According to r²SCAN+rVV10, Cl$_2$Te$_2$U (C2/m, monoclinic) has an effective electron mass m*$_e$ (∥ [10−1]) of 0.080 m0, an electron effective mass m$_e$* at 2° to [101] of 2.5 m0 and a m$_e$*[010] of 33 m0.
At the r2SCAN meta-GGA level, LiBa3OsO6 (R-3c) shows an electron effective mass in the ab plane of 6.2 m0 and a m$_e$* along c of 6.4 m0.
According to r²SCAN+rVV10, RbAgSe (P-6m2) has an electron effective mass in the ab plane of 0.076 m0 and a m$_e$* along c of 0.43 m0.
According to r²SCAN+U, Li2UF6 (P-31m) has a m$_e$* along c of 31 m0.
According to r²SCAN+rVV10, B$_2$Ba$_3$S$_6$ (C2/m, monoclinic) has a conduction-band effective mass normal to the (001) plane of 0.75 m0, an electron mass parallel to the a-axis of 0.97 m0 and a m$_e$*[010] of 1.2 m0.
At the r²SCAN+rVV10 level, Cs$_2$S$_4$Zn$_3$ (Ibam, orthorhombic) shows an electron mass parallel to the a-axis of 0.37 m0, a m$_e$*[010] of 0.37 m0 and a m$_e$* along c of 0.38 m0.
According to r²SCAN+rVV10, AtBrCa (C2/m, monoclinic) has a m$_e$*[010] of 0.60 m0, a conduction-band effective mass at 5° from the c axis of 0.80 m0 and an electron effective mass at 5° from the normal to the bc plane of 3.7 m0.
According to r²SCAN+rVV10, C$_5$H$_3$N$_3$O$_5$ (Pna2$_1$, orthorhombic) has a m$_e$* along c of 2.0 m0 and a m$_e$*[010] of 21 m0.
At the r²SCAN+U level, CaMn2SnO6 (R3) shows an electron effective mass in the ab plane of 2.4 m0 and a m$_e$* along c of 1.5 m0.
According to r²SCAN+rVV10, AgCl$_6$Cs$_3$K$_2$ (C2/m, monoclinic) has an effective mass of electrons at an angle of 5° to the crystallographic a axis of 0.44 m0, a m$_e$*[010] of 0.45 m0 and an electron mass 5° off the ab-plane normal of 0.47 m0.
At the r²SCAN+rVV10 level, Cl$_{10}$MgO$_6$P$_4$ (P-1, triclinic) shows a m$_e$* at 15° from the (010) plane normal of 9.9 m0, a conduction-band effective mass at 5° from the c axis of 12 m0 and an effective mass of electrons at an angle of 15° to the crystallographic a axis of 47 m0.
According to r²SCAN+rVV10, C14H16N2O5S (P-1) has an effective mass of electrons at an angle of 17° to the crystallographic a axis of 15 m0 and a m$_e$* at 21° from the (010) plane normal of 17 m0.
According to r²SCAN+rVV10, KSr2YBr8 (P2/m) has an electron effective mass m$_e$* at 18° to [101] of 3.6 m0, an electron effective mass m$_e$* at 21° to [10−1] of 8.0 m0 and a m$_e$*[010] of 26 m0.
At the r²SCAN+rVV10 level, C$_{12}$H$_{21}$NO$_2$ (P-1, triclinic) shows an electron mass parallel to the a-axis of 1.8 m0.
According to r2SCAN meta-GGA, Cu$_2$O$_{10}$PtRa$_3$Y$_2$ (C2/m, monoclinic) has an electron mass parallel to the a-axis of 16 m0 and a m$_e$*[010] of 35 m0.
At the r²SCAN+U level, F$_7$VY (P2$_1$/c, monoclinic) shows an effective mass of electrons at an angle of 9° to the crystallographic a axis of 32 m0.